According to hybrid DFT (HSE06), Os_Zn in ZnO (charge +1, spin 3/2, about Cs symmetry, nucleus: Zn with 4 O at 1.95 Å, 3.47 Å from the atom with the most spin, mean of 2 alike) (remark: the ground state is unsure; the isotropic part lacks core polarization) has an isotropic part of the zinc-67 hyperfine coupling of 5.69 MHz and an axial hyperfine parameter b(⁶⁷Zn) (where A∥ = a + 2b) of 0.49 MHz.